Computed values

Formula & Symmetry & Functional & Result \\
\hline
PdCu3SbSe5 & P-1, no. 2 & r2SCAN+rVV10 & magnetic moment 0.00 Bohr magnetons per atom \\
Cs4CNCl3 & Aem2, no. 39 & DFT-r2SCAN & magnetic moment 0.00 Bohr magnetons per atom \\
OsPdS3 & P-1, no. 2 & r2SCAN+rVV10 & atomic volume 16.1 A^3/atom \\
AuSbO2 & P21/c, no. 14 & r2SCAN+rVV10 & magnetic moment 0.00 Bohr magnetons per atom \\
(10-14)-oriented Ga5Co2Mn surface & R-3m, no. 166 & DFT-r2SCAN & surface energy per unit area 1.20 J/m² \\
Fe3Nb2Ge & P63/mmc, no. 194 & r2SCAN+rVV10 & modulus of rigidity (G) 96 GPa; Young's modulus (Y) 245 GPa \\
MnHf2MoN2 & Pmma & DFT-r2SCAN & formation energy -1.21 eV per atom \\
Al2MgGeO6 & R-3, no. 148 & DFT-r2SCAN & calculated smallest direct gap 4.00 eV \\
CdNa4OF4 & P4/mmm, no. 123 & DFT-r2SCAN & magnetic moment 0.00 Bohr magnetons per atom \\
thorium monoarsenide & Fm-3m, no. 225 & r2SCAN+rVV10 & density 9.48 g/cm³; cohesive energy 6.31 eV per atom; N(E_F) 0.639 per eV per atom \\
SrAgGeNbO6 & R3, no. 146 & DFT-HSE06 & calculated smallest direct gap 4.26 eV \\
Sb4Si2Te3 & P-3m1 & r2SCAN+D4 & atomic volume 30.8 A^3/atom \\